Task: estimate the r²SCAN+rVV10 result for a La-on-Al substitution in ordered AlSb$_{0.5}$As$_{0.5}$ [P$\bar{4}$m2, tetragonal] (an ordered alloy) (remark: this charge state isn't settled).
Answer: d$_{NN}$(La–As) at q = +1 2.83 Å and off-centre displacement of the La atom at charge +1 1.08 Å